Computed values

Task: estimate the PBEsol result for TlCu3S2 (P-3m1).
Answer: hole mass (harmonic mean over directions) 0.688 m_e, shear modulus (Hill average) 11.77 GPa, Young's modulus (Hill average) 30.10 GPa, elastic constant C11 55.01 GPa and elastic constant C12 21.12 GPa

Task: estimate the r²SCAN+D3(BJ)-ATM result for monoclinic SrCaO4 (No. 5).
Answer: energy of formation -2.16 eV per atom